FeAu2F8 (P2_1/c) | r²SCAN+U | normalized volume derivative of the magnetic moment, (V/M)(dM/dV) -0.02 | bulk modulus −V(∂P/∂V) 20.1 GPa
La2RhAu3Ge4 (P-4m2) | r2SCAN | formation energy per atom -0.68 eV atom⁻¹
Y4FeAg (C2/c) | r2SCAN | magnetization M 0.00 μB per atom
Rb4YNp3S8 (R-3m) | r²SCAN+rVV10 | m(Np) 3.65 Bohr magnetons
TiNiRh4Zn2 (P4/mmm) | r2SCAN | product of resistivity and electron mean free path along the least favourable axis 38.2 ×10⁻¹⁶ Ω m² | current spin polarisation P 44 %
Ba2AuAl (R3m) | r²SCAN+rVV10 | normalized volume derivative of the magnetic moment, (V/M)(dM/dV) -2.71 | bulk modulus −V(∂P/∂V) 13.5 GPa
Hf2ZrCoIr2Al3 (Amm2) | r2SCAN | mean net atomic charge of Hf from Bader analysis 1.65 e | mean net atomic charge of Zr from Bader analysis 1.61 e | mean net atomic charge of Co from Bader analysis -3.01 e | mean net atomic charge of Ir from Bader analysis -2.99 e | mean net atomic charge of Al from Bader analysis 1.37 e
Ba8RhPdAu2 (P2/m) | r2SCAN | avg. Bader vol. (Ba) 43.3 Å3 | avg. Bader vol. (Rh) 47.5 Å3 | avg. Bader vol. (Pd) 48.9 Å3 | avg. Bader vol. (Au) 53.9 Å3
Li3PtRh3O8 (R-3m) | r2SCAN | E_above_hull 42 meV per atom | cohesive energy per atom 4.55 eV atom⁻¹ | density ρ 7.08 g/cm³ | formation energy per atom including spin-orbit coupling -1.262 eV atom⁻¹
Gd2CBr (P63/mmc), 155Gd Mössbauer spectrum | r2SCAN | Gd Mössbauer isomer shift with respect to a source in SmPd3 0.39 mm/s | Gd quadrupole interaction eQV_zz 4.47 mm/s | zz component of the Gd electric-field-gradient tensor in its principal axis system 10.2 ×10²¹ V/m² | Gd-site field-gradient asymmetry parameter 0.00
VRu3Ga2 (P4/mmm) | r2SCAN | V 3d PDOS at E_F (states/eV/V atom) 0.36 | Ru 4d PDOS at E_F (states/eV/Ru atom) 0.53 | Ga 4s PDOS at E_F (states/eV/Ga atom) 0.006 | Ga 4p PDOS at E_F (states/eV/Ga atom) 0.10
LuPtGe (Pnma) | r2SCAN | first-neighbor distance r(Pt–Ge) 2.52 Å | first-neighbor distance r(Lu–Pt) 2.95 Å
Ce2PS (I4_1/amd) | r2SCAN | interband ε_2 at 0.5 eV 20 | interband ε_2 at 0.75 eV 17 | interband ε_2 at 1 eV 9.3 | interband ε_2 at 1.25 eV 6.9 | interband ε_2 at 1.5 eV 3.9 | interband ε_2 at 2 eV 4.6
Ba4Pt2Au5 (P2/m) | r2SCAN | free-carrier plasma frequency 2.71 eV | RMS Fermi velocity 5.76 ×10⁵ m/s | product of resistivity and mean free path 40.0 ×10⁻¹⁶ Ω m² | lowest free-carrier plasma energy 2.27 eV | largest principal plasma frequency 3.25 eV | product of bulk resistivity and mean free path (ρ_0λ) along the optimal axis 26.9 ×10⁻¹⁶ Ω m²
NiRuS4 (P2_1/c) | r2SCAN | minimum S–S interatomic distance 2.09 Å | first-neighbor distance r(Ru–S) 2.36 Å | first-neighbor distance r(Ni–S) 2.39 Å
Ag6TcBr12 (R-3) | HSE06 | calculated smallest direct gap 0.16 eV
Ca2PtIrO6 (C2/m), 193Ir Mössbauer spectrum | r2SCAN | δ_IS (Ir, rel. to Ir metal) -0.71 mm/s
KTiVF6 (C2/c) | r²SCAN+U shifted to the HSE06 gap | energy at which direct absorption first reaches 1 per micrometre 2.86 eV | calculated absorption onset relative to the band gap 0.02 eV | energy at which direct absorption first reaches 10 per micrometre 2.91 eV | α_direct at λ = 589 nm 0.00 per μm | theoretical maximum power conversion efficiency of a 0.5 μm thick solar cell from direct absorption 2.1 %
Li3PSe4 (P-43m) | r²SCAN+rVV10 | E_above_hull 57 meV per atom | cohesive energy per atom 3.25 eV atom⁻¹ | density ρ 2.57 g/cm³
MgInSn4 (C2/m) | r2SCAN | K_0 49 GPa
C11H21N2O5P (P2_1) | r²SCAN+rVV10 | E_above_hull 195 meV per atom | cohesive energy per atom 4.43 eV atom⁻¹ | density ρ 1.45 g/cm³
BaHfTe3 (Pnma) | r²SCAN+rVV10 | Ba 5p PDOS per atom integrated over occupied states 6.0 | Ba 5p-band center vs. VBM (occupied states) -13.66 eV | Hf 5d PDOS per atom integrated over occupied states 2.7 | Te 5s PDOS per atom integrated over occupied states 1.8 | Te 5s-band center vs. VBM (occupied states) -10.94 eV | Te 5p PDOS per atom integrated over occupied states 4.8
K3(CO3)F (R-3c) | GW (G0W0 from r²SCAN) | calculated smallest direct gap 7.65 eV | QP weight at the VBM 0.81 | quasiparticle renormalization factor Z at the CBM 0.89
ZrTiCSe (P-3m1) | r2SCAN | zz component of the Zr electric-field-gradient tensor in its principal axis system 1.41 ×10²¹ V/m² | Zr-site field-gradient asymmetry parameter 0.00 | Zr NQCC (absolute value) 6.02 MHz | highest pure quadrupole resonance frequency of zirconium 1.81 MHz | zz component of the Ti electric-field-gradient tensor in its principal axis system 1.13 ×10²¹ V/m² | Ti-site field-gradient asymmetry parameter 0.00